DFT results

Compound; System; Theory; Remark; Density of states within about 0.4 eV of the Fermi level [states/eV per atom]; Spin polarisation near the Fermi level [%]; Net spin moment of the cell [μB]; Largest spin moment on one atom [μB]
Ni2In-type MnCoGe; vanadium-on-Mn substitution, 1/12 substitution; PBEsol; doubtful; 0.817; -11.85; 30.95; 2.646